{"formula": "C₂N₂ (cyanogen)", "sg": "Pbca", "xc": "CCSD(T) on pairs of molecules (with Hartree-Fock, MP2 and D4 for the rest)", "crystal lattice energy calculated with CCSD(T) [kJ/mol]": 35.7}